Computed values

1. MnPt9Zr2 (P4/mmm, no. 123), neutral missing platinum atom (site 3 of 4), 24-atom cell, chemical potentials of the pure elements: PBEsol formation energy 2.36 eV
2. ClHLi2O (P4mm, no. 99), neutral missing chlorine atom, 40-atom cell, chemical potentials of the pure elements: r²SCAN+D3(BJ) formation energy 5.22 eV
3. In3SbSe2 (I4/mmm, no. 139), neutral selenium self-interstitial, 30-atom cell, chemical potentials of the pure elements: LDA (remark: doubtful: it includes the strain energy of another functional's geometry) formation energy 1.12 eV
4. Ta2V3W (R-3m, no. 166), neutral interstitial oxygen, 24-atom cell, chemical potentials of the pure elements: r²SCAN+D3(BJ)-ATM formation energy -2.22 eV
5. α-FeSO4 (Cmcm), neutral Fe vacancy, 36-atom cell, from the pure elements: HSE06 (remark: doubtful: it includes the strain energy of another functional's geometry) formation energy 4.07 eV
6. Sr8AuAs5 (I-4), neutral Sr vacancy (site 2 of 2), 28-atom cell, from the pure elements: r²SCAN formation energy 3.63 eV
7. Al3C3Hf4Nb2 (C2/c, no. 15), neutral missing hafnium atom (site 1 of 2), 24-atom cell, chemical potentials of the pure elements: optB88-vdW (remark: doubtful: it includes the strain energy of another functional's geometry) formation energy 4.90 eV
8. CrGaMn2 (Fm-3m, no. 225), neutral manganese on the chromium site, 32-atom cell, chemical potentials of the pure elements: PBEsol (remark: doubtful: the run may have ended in a false, metastable or unconverged electronic or spin state) formation energy 0.08 eV
9. Pd12CuSn6 (R-3), neutral Sn vacancy, 38-atom cell, from the pure elements: HSE06 (remark: doubtful: it includes the strain energy of another functional's geometry) formation energy 2.62 eV
10. Sc6Se5Sn (C2/m, no. 12), neutral tin on the selenium site (site 1 of 3), 36-atom cell, chemical potentials of the pure elements: HSE06 (remark: doubtful: it includes the strain energy of another functional's geometry) formation energy 1.92 eV
11. WPt2Ge3 (Pmc21), neutral Ge interstitial, 24-atom cell, from the pure elements: PBEsol formation energy 4.74 eV
12. B2FeNb2 (P4/mbm, no. 127), neutral missing iron atom, 30-atom cell, chemical potentials of the pure elements: r²SCAN (remark: doubtful: it includes the strain energy of another functional's geometry) formation energy 2.02 eV